Simulation summary

According to N12, O-site F (next to 3 Ga and 1 Ni) in inverse spinel nickel gallate (Imma) (1 of 16 replaced) (remark: not the ground state; doubtful: the moment doesn't fit the electron count, so bands are partly filled on this k-mesh) has a net μ_spin per cell of 7.194 μB and a max. atomic spin moment m_s of 1.429 μB. At the PBEsol level, a neutral Ga-on-Ni antisite in NiGaAlO4 (Imma) (28-atom cell) (remark: not the ground state; doubtful: the moment doesn't fit the electron count, so bands are partly filled on this k-mesh) shows a net μ_spin per cell of 5.207 μB and a max. atomic spin moment m_s of 1.439 μB. According to r²SCAN, O-site N in vanadium oxydifluoride (Pnn2) (1 of 8 replaced) has a net μ_spin per cell of 7 μB and a max. atomic spin moment m_s of 0.818 μB. At the AM05 level, Al-site Pb (site 1 of 2) in Al2As3In4P3 (P3m1) (1 of 8 replaced) (remark: doubtful: the moment doesn't fit the electron count, so bands are partly filled on this k-mesh) shows a net μ_spin per cell of 0.556 μB and a max. atomic spin moment m_s of 0.075 μB.